crystal  space group  case  theory  electronic DOS in a window of about ±0.2 eV centered on the Fermi energy [states/eV per atom]  average electron speed at the Fermi level [10⁵ m/s]  spin polarization ratio near the Fermi energy [%]  maximum site-projected spin moment [μB]  total energy per atom referenced to zero strain [meV/atom]  mean in-plane stress σ∥ (positive = tensile) [GPa]
Cu1 Ni1 O2  C2/m, #12  +0.5% biaxial strain in the (001) plane  GGA-PBEsol  0.307  2.458  83.11  1.106  0.320  1.129